Simulation summary

rev-vdW-DF2 predicts that Pb adatom on a free-standing 1H-TaS₂ monolayer with a V_S2 column vacancy (top and bottom S of the same column missing) (where it lands) has a QTAIM charge of Pb of 0.62 e, an atomic moment of lead by Hirshfeld analysis of 0.00 Bohr magnetons, a net magnetic moment (spin) of 0 Bohr magnetons and a distance of closest approach between Pb and Ta atoms of 3.19 Å.
harmonic transition-state theory on optB88-vdW//rev-vdW-DF2 gives the reaction SiF2* → SiF* + F* on Mo(111) (remark: the same calculation in rev-vdW-DF2 missed its lab check on barriers) a log10 of the forward rate coefficient in s⁻¹ at 200 °C of 10.5, a log10 of the forward rate coefficient in s⁻¹ at 300 °C of 10.9, a log10 of the forward rate coefficient in s⁻¹ at 400 °C of 11.2, a log10 k_b (s⁻¹ per site, unit coverages) at 300 °C of 7.2 and a log10 of the reactive sticking coefficient at 300 °C of 0.0.
B3LYP-D4/C-PCM with 12 explicit outer waters gives aqueous-phase [Te(HPO₄)(OH)₅]− (octahedral, singlet, ligand bound by 1 phosphoryl O, protonated at phosphoryl O; ligand, in any protonation state: phosphate) a ⟨r(Te–O_phosphoryl)⟩ of 2.011 Å, a mean tellurium–oxygen distance for coordinated OH⁻ of 1.961 Å, a number of H-bonds donated by the solute to the outer waters of 3 and a number of hydrogen bonds donated to the solute by outer-shell water molecules of 8.
HSE06-D3//r2SCAN+rVV10 predicts that HfCl₄/TiO₂-terminated tetragonal SrTiO₃(001) (clean) (coverage 0.83 per nm², intact) (remark: not checked against measurements; the real surface's reconstruction is left out) has an adsorption energy (negative if bound) of -5.79 eV.
DFT-HSE06 predicts that interstitial Cl in amorphous In-Ga-Zn oxide (In:Ga:Zn = 1:1:4) (at a site where it rests at charge -1 as a chloride ion, with Cl bonded to Zn at 2.42 Å, In at 2.60 Å, Zn at 2.71 Å, Fermi level at the conduction band minimum, against ½Cl2) (remark: a learned potential made the glass; not checked against measurements; one site in one model) has an E_form, charge state -1 of -1.36 eV.
HSE06 + transition-state theory with r2SCAN prefactors gives V_O defect in amorphous InGaZnO₄ with a low density of 5.24 g/cm³ (168-atom sample no. 8) (remark: a learned potential made the glass; not checked against measurements) an activation energy of diffusion for the defect in the +2 charge state, 100–400 °C of 1.71 eV and an Arrhenius pre-exponential of the diffusivity as log10(D_0 in cm²/s), q = +2, T = 100–400 °C of -1.1.
RPBE gives H solute diffusion along the fcc-Rh Σ7 (321)/[-111] symmetric tilt GB (remark: the same calculation in r2SCAN missed its lab check) an energy of the segregated solute minus that at its most stable site in bulk Rh of -0.21 eV.
ωB97X-D3(BJ) predicts that gaseous Sn(OtBu)3⁻ (singlet, anion of: tris(tert-butoxo)tin) has a zero-point energy of 10.233 eV.
DD-PBE0 on HSE06 geometries predicts that substitutional carbon on the silicon site neighboring the oxygen self-interstitial in quartz (silicon dioxide) [P3₂21] (charge +1, spin 1/2, about C1 symmetry, nucleus: Si with 4 O at 1.61 to 1.62 Å, 3.75 Å from the atom with the most spin) has a N↑ − N↓ in the atom's Voronoi cell of 0.000 electrons.
DFT-r2SCAN gives Sb-doped Si₃Ge (P-4m2, 1.5×10²¹ cm⁻³, 4.17% of Si sites substituted) (ordered alloy, periodic array of neutral dopants, site beside 2 Si and 2 Ge, at the undoped r2SCAN lattice, site symmetry mm2, no spin-orbit coupling) (remark: not checked against measurements; another form is close in energy, and other methods may prefer it) a change in VBM energy due to doping, with the host atom cores as reference of -0.080 eV, a spectral weight retained by the valence band edge of 97 %, a Sb share of the VB edge of 6.0 %, a CBM shift upon doping, with host-core alignment of -0.092 eV, an unfolded spectral weight of the conduction band minimum of 96 % and a CBM weight on Sb of 4.8 %.
scalar-relativistic MP2 predicts that the P–Ba pair (neutral atoms, isolated) (lowest electronic state found, classical scattering by the repulsive part of the potential, by centre-of-mass energy) (remark: not checked against measurements; less sure, as one determinant describes the pair poorly) has a cross section for momentum transfer at an energy of 100 eV of 4.77 Å² and a cross section for momentum transfer at an energy of 300 eV of 2.78 Å².
r2SCAN with HSE06 band edges predicts that phosphorus at an interstitial site in ScAl₇N₈ [Cm] (an ordered alloy) (remark: a lower state may be missing) has a ZPL position for hole capture by a center of charge -1 of 3.66 eV, an E_rel (h⁺ capture at q = -1) of 1.39 eV and a PL FWHM (300 K, hole capture, initial charge -1) of 0.70 eV.
transition-state theory on ωB97M-V//PBE0-D3(BJ) predicts that the gas-phase reaction SiH3F → SiH2 + HF (remark: not checked against measurements) has a log10 of the high-pressure-limit rate constant in s⁻¹ at 200 °C of -25.8, a log10 of the high-pressure-limit rate constant in s⁻¹ at 300 °C of -18.8 and a log10 of the high-pressure-limit rate constant in s⁻¹ at 400 °C of -13.8.
optB88-vdW//r2SCAN+rVV10 predicts that the reaction O-H* + Ru(tmm)(CO)3 → O-Ru(CO)3(tmm·H)* (Ru(tmm)(CO)3 = tricarbonyl(trimethylenemethane)ruthenium) at a full inhibitor layer of pyridine (bound by pyridine + H* → C5H6N*; 1.4 per nm²) on non-crystalline TiO₂ with 4.1 surface OH groups per square nanometer (1.46 nm² cell) (remark: not checked against measurements; a higher saddle may lie on the way; an unconfirmed saddle; one patch of a glass that a learned potential made; the reference layer relaxed to a lower form) has an apparent activation energy relative to the separated reactants of 0.14 eV, a transition-state energy relative to the adsorbed state of 1.00 eV and a transition-state energy difference between the inhibited and uninhibited surfaces (inhibited − uninhibited, each at its best site) of 0.04 eV.
DFT-HSE06 gives substitutional cobalt on the hafnium site in monoclinic hafnium dioxide [P2₁/c] (charge -2, spin 3/2, about C1 symmetry, nucleus: Hf with 7 O at 1.97 to 2.29 Å, 3.84 Å from the atom with the most spin) (remark: hardly checked against measurements for such a metal; the isotropic part lacks core polarization) a ¹⁷⁷Hf HFC principal value A_ii (lowest in magnitude) of 2.69 MHz, a hafnium-177 hyperfine interaction tensor eigenvalue with the middle absolute value of 2.80 MHz and a ¹⁷⁷Hf principal hyperfine coupling constant (largest in magnitude) of 3.24 MHz.
r2SCAN+rVV10//rev-vdW-DF2 predicts that the W(OH)Cl₄* + H* → WCl₄* + H₂O* step on the (110) surface of W (remark: the same calculation in rev-vdW-DF2 missed its lab check; only an estimate, as no saddle converged) has an activation energy E_a (reference: reactants adsorbed separately) of 1.52 eV.
B2GP-PLYP-D3(BJ)//ωB97X-D3(BJ) predicts that the gas-phase ion-pair formation e⁻ + Re(OH)2 → Re(OH)⁺ + OH⁻ + e⁻ (remark: not checked against measurements; includes a large, rough spin-orbit shift; a ground state's spin is unsure) has a thermochemical threshold E_th(0 K) of 10.65 eV.
DD-RSH-CAM predicts that La on Y's site in YAl3N4 [Cm] (an ordered alloy) has a q_min (lowest stable charge state) of 0.00 e.
B2GP-PLYP-D3(BJ)//ωB97X-D3(BJ) predicts that the gas-phase DEA reaction BCl₂(NCO) + e⁻ → BCl(NCO) + Cl⁻ (remark: not checked against measurements) has a thermochemical threshold E_th(0 K) of 1.50 eV.
RPBE at r2SCAN's lattice gives N on O's site in monoclinic ZrO2 [P21/c] (charge +4, at a 3-fold site of O, C1 symmetry) a mean separation of the defect's nitrogen atom from 2 neighbouring oxygen atoms of 1.371 Å.
optB88-vdW//rev-vdW-DF2 gives the elementary step *Al(Me-amd)Cl₂ → *Al(Me-amd)Cl + *Cl on NiAl(110) (Al/Ni-terminated) (Me-amd: N,N'-dimethylacetamidinate) (remark: the same calculation in rev-vdW-DF2 missed its lab check; the saddle has no imaginary mode on a rigid slab; close to its periodic image, so may depend on the cell's size; DFT didn't follow the whole path; the top lies below the separated reactants or products) a transition-state energy relative to the adsorbed reactant of 0.19 eV and an E_TS relative to the gas-phase reactant of -1.46 eV.
r2SCAN-D4//PBE0-D3(BJ) predicts that the gas-phase reaction Ir(C5Me5)(chd) + H2 → IrH(chd) + C5Me5H (chd: 1,3-cyclohexadiene) (remark: not checked against measurements) has a molar enthalpy of reaction, Δ_rH_m, at 298 K of 246.1 kJ mol⁻¹.
HSE06 (relaxed in HSE06) gives amorphous gallium zinc oxide (2:1 Ga:Zn) with one O replaced by F (at an O site originally bonded to Ga at 1.86 Å, Ga at 1.92 Å, Ga at 2.02 Å) (remark: a learned potential made the glass; not checked against measurements; one site in one model) an O-vacancy filling reaction energy vs. ½F₂ (q_empty = 0, q_filled = +1, E_F at CBM, favorable below zero) of -4.34 eV and an O-vacancy filling reaction energy vs. ½F₂ (q_empty = +2, q_filled = +1, E_F at CBM, favorable below zero) of -4.78 eV.
LC-ωPBE-D3(BJ)/SMD//B3LYP-D4 predicts that Ge–Si bond oxidation by peracetic acid in water (GeH₂(SiH₃)–SiH₃ cluster model of SiGe) (3 further explicit waters, etchant at 1 mol/L, one-step oxidation) (remark: this method missed its lab check) has a complexation free energy at 25 °C (reactant complex minus separated reactants) of 21.1 kJ mol⁻¹, a Gibbs energy of the transition state relative to the separated reactants (Ge-O forms, Si-O forms, Ge-Si breaks, O-O breaks and 2 H transfers, 25 °C) of 129.2 kJ/mol and a product-complex free energy at 25 °C, referenced to the free reactants of -395.4 kJ mol⁻¹.
ωB97X-D3(BJ) predicts that TiCl₄ + CH₃ → TiCl₃ + CH₃Cl (abstraction, gas phase) has a reacting Ti-Cl bond length in reactant 1 of 2.16 Å, a MBO of the reacting Ti–Cl bond in reactant 1 of 1.20 and a Hirshfeld partial charge on the Ti atom of the first reactant of 0.42 e.
transition-state theory on ωB97M(2)//PBE0-D3(BJ) predicts that the gas-phase reaction AlCl2(NiPr2) → AlHCl2 + iPrN=CMe2 (remark: not checked against measurements; the saddle lies below the separated products) has a log10 of the high-pressure-limit rate constant in s⁻¹ at 200 °C of -1.3, a log10 of the high-pressure-limit rate constant in s⁻¹ at 300 °C of 1.3 and a log10 of the high-pressure-limit rate constant in s⁻¹ at 400 °C of 3.1.
DFT-HSE06 predicts that substitutional bismuth on the hafnium site in hafnon (hafnium orthosilicate) (in its lowest form at each charge) (remark: not checked against measurements) has a relaxation volume ΔV_rel of the -1 charge state, Fermi energy at the valence band edge of 14.6 Å3, a V_rel (q = -1, E_F = CBM) of 10.7 Å3, a slope of defect formation energy vs. (001) biaxial tensile strain, charge state -1, Fermi level at VBM of -282 meV/% and a rate of change of formation energy with axial tensile strain, stress applied along [100] only, charge -1, electron chemical potential at the valence band maximum of -134 meV/%.
r2SCAN+rVV10 predicts that a 2-atom Pt cluster on hydroxylated α-Al₂O₃(0001), with 15.3 bridging OH per nm² (unreacted with the surface) (remark: this method missed its lab check) has an energy of the heaped or upright form less the flat-lying form of -0.78 eV.
HSE06 on r2SCAN geometries predicts that an O atom (bonded to 3 In and 1 Zn; 3.84 Å from the defect) at an O vacancy (charge +2; the missing O was bonded to 4 In; nearest metals In at 2.1 Å, In at 2.4 Å, In at 2.6 Å, In at 2.6 Å and Zn at 3.4 Å) in amorphous mixed oxide of indium, gallium and zinc in the atomic proportions 10:1:1 (remark: such values missed their lab check; a learned potential made the glass) has a C_Q (e²qQ/h) of ¹⁷O of -2.89 MHz.
HSE06 (partly with r2SCAN force constants) + T-matrix and Boltzmann transport predicts that copper at an interstitial site in gallium(III) nitride (charge +1, no free-carrier scattering, 1e20 defects/cm³) (remark: the same calculation in r2SCAN missed its lab check on dopants that give free carriers; the defect's scattering is probably a little low) has an average defect scattering rate of 1 THz phonons from the force-constant difference alone of 0.029 ns⁻¹, an average defect scattering rate of 1.5 THz phonons from the force-constant difference alone of 0.18 ns⁻¹, an average defect scattering rate of 2 THz phonons from the force-constant difference alone of 0.71 ns⁻¹, an average defect scattering rate of 3 THz phonons from the force-constant difference alone of 6.4 ns⁻¹, an average defect scattering rate of 4 THz phonons from the force-constant difference alone of 52 ns⁻¹ and an average defect scattering rate of 6 THz phonons from the force-constant difference alone of 96 ns⁻¹.
a collision-limit estimate on PBE0-D3(BJ) gives the gas-phase reaction InCl2(NHEt) → InCl2 + NHEt (remark: not checked against measurements) a log10(k∞,max/s⁻¹) at 200 °C of -7.8, a log10(k∞,max/s⁻¹) at 300 °C of -3.1 and a log10(k∞,max/s⁻¹) at 400 °C of 0.2.
DFT-HSE06 predicts that a substitutional tin atom neighboring nitrogen at an interstitial site in elemental silicon (in its lowest form at each charge) has an algebraically smallest eigenvalue of P_ij, the elastic dipole tensor, in the +1 charge state with E_F at the valence-band edge (positive if the crystal expands) of -2.7 eV, a median eigenvalue of P_ij for q = +1 and E_F = E_v (positive = lattice expansion) of 13.2 eV and a highest elastic dipole principal value for the defect with charge +1, Fermi level at the top of the valence band (expansion positive) of 20.9 eV.